Computed values

- methylated amorphous SiO2 (a model of SiOCH), with 2.8 Si-CH3 and 1.4 OH per nm², TaCl5 adsorbed, 1.45 nm² cell: transition-state theory on HSE06-D3(BJ)//r²SCAN+rVV10 (remark: not checked against measurements; one patch of a glass that a learned potential made; the slab may have a lower form) activation energy for molecular desorption from the Arrhenius equation at 250 °C 0.97 eV, log10 of the molecular desorption rate constant in s⁻¹ at 150 °C 6.0, log10 of the molecular desorption rate constant in s⁻¹ at 250 °C 8.2, log10 of the molecular desorption rate constant in s⁻¹ at 350 °C 9.7, log10 of the molecular desorption rate constant in s⁻¹ at 450 °C 10.8
- amorphous Si3N4 with 4.3 NH2 and 4.3 NH per nm², bis(cyclopentadienyl)dimethylhafnium adsorbed on a full inhibitor layer of acetic acid (bound by AcOH + NH2* → C2H3O2* + NH3; 4.3 per nm²), 1.16 nm² cell: transition-state theory on optB88-vdW//r²SCAN+rVV10 (remark: not checked against measurements; one patch of a glass that a learned potential made; the slab has a lower form; with estimated vibrations) activation energy for molecular desorption from the Arrhenius equation at 250 °C 0.96 eV, log10 of the molecular desorption rate constant in s⁻¹ at 150 °C 6.3, log10 of the molecular desorption rate constant in s⁻¹ at 250 °C 8.5, log10 of the molecular desorption rate constant in s⁻¹ at 350 °C 10.0
- clean Mo(110), MoCl5 adsorbed on a full inhibitor layer of isopropanol (bound by iPrOH → C3H7O* + ½ H2; 3.9 per nm²), less one molecule per cell,, 1.54 nm² cell: transition-state theory on optB88-vdW//r²SCAN+rVV10 (remark: not checked against measurements; the inhibitors move aside, over an unknown barrier; with estimated vibrations) activation energy for molecular desorption from the Arrhenius equation at 400 °C 4.78 eV, log10 of the molecular desorption rate constant in s⁻¹ at 250 °C -28.1, log10 of the molecular desorption rate constant in s⁻¹ at 400 °C -17.8, log10 of the molecular desorption rate constant in s⁻¹ at 550 °C -11.2
- amorphous HfO2 with 6.7 OH per nm², N,N-dimethylaniline adsorbed, 1.19 nm² cell: transition-state theory on rev-vdW-DF2//r²SCAN+rVV10 (remark: not checked against measurements; one patch of a glass that a learned potential made) activation energy for molecular desorption from the Arrhenius equation at 250 °C 0.84 eV, log10 of the molecular desorption rate constant in s⁻¹ at 150 °C 8.7, log10 of the molecular desorption rate constant in s⁻¹ at 250 °C 10.6, log10 of the molecular desorption rate constant in s⁻¹ at 350 °C 11.9, log10 of the molecular desorption rate constant in s⁻¹ at 450 °C 12.8
- clean Ru(0001), (cyclopentadienyl)tris(dimethylamido)hafnium adsorbed on a full inhibitor layer of 2,2,6,6-tetramethyl-3,5-heptanedione (enol) (bound by Hthd → C11H19O2* + ½ H2; 1.9 per nm²), less one molecule per cell,, 1.57 nm² cell: transition-state theory on rev-vdW-DF2//r²SCAN+rVV10 (remark: not checked against measurements; with estimated vibrations) activation energy for molecular desorption from the Arrhenius equation at 250 °C 1.96 eV, log10 of the molecular desorption rate constant in s⁻¹ at 150 °C 0.5, log10 of the molecular desorption rate constant in s⁻¹ at 250 °C 5.0, log10 of the molecular desorption rate constant in s⁻¹ at 350 °C 8.0
- a-Al₂O₃ slab with 7.2 surface OH per nm², MoO2Cl2 adsorbed on a full inhibitor layer of methanethiol (bound by MeSH + OH* → CH3S* + H2O; 4.5 per nm²), less one molecule per cell,, 1.11 nm² cell: transition-state theory on rev-vdW-DF2//r²SCAN+rVV10 (remark: not checked against measurements; one patch of a glass that a learned potential made; the slab has a lower form; with estimated vibrations) activation energy for molecular desorption from the Arrhenius equation at 400 °C 1.20 eV, log10 of the molecular desorption rate constant in s⁻¹ at 250 °C 7.5, log10 of the molecular desorption rate constant in s⁻¹ at 400 °C 10.1, log10 of the molecular desorption rate constant in s⁻¹ at 550 °C 11.7
- clean W(110), (diisopropylamino)silane adsorbed on a full inhibitor layer of butanethiol (bound by BuSH → C4H9* + S* + ½ H2; 2.7 per nm²), 1.48 nm² cell: transition-state theory on optB88-vdW//r²SCAN+rVV10 (remark: not checked against measurements; the inhibitors move aside, over an unknown barrier; with estimated vibrations) activation energy for molecular desorption from the Arrhenius equation at 250 °C 1.45 eV, log10 of the molecular desorption rate constant in s⁻¹ at 150 °C 1.5, log10 of the molecular desorption rate constant in s⁻¹ at 250 °C 4.8, log10 of the molecular desorption rate constant in s⁻¹ at 350 °C 7.0